crystal	space group	case	method	calculated band gap Eg [eV]	experiment
Ca₄Ag	I4/m, tetragonal	-	DFT-r2SCAN	0.00	-
Pd	Fm-3m	+1.6% uniaxial strain along [111]	DFT-r2SCAN	0.00	unstrained Pd (Fm-3m): band gap = 0 eV (a metal, no gap)
half-Heusler TiIrAs	-	-1% biaxial strain in the (001) plane	DFT-PBEsol	0.83	-
GaAlSb₂	Pmn2₁, orthorhombic	-	r2SCAN+D4+SOC	0.57	-